Within LAK on r²SCAN geometries, a Zn atom (bonded to 4 O; 2.91 Å from the defect) at interstitial H (charge +1; as a hydroxyl; nearest metals Ga at 2.4 Å, In at 2.6 Å, In at 2.8 Å, Zn at 2.9 Å and Ga at 3.1 Å) in InGaZnO4 (amorphous, quench rate = 270 K/ps) (remark: such values missed their lab check; a learned potential made the glass) is found to have a zinc-67 quadrupolar coupling C_Q of 25.1 MHz.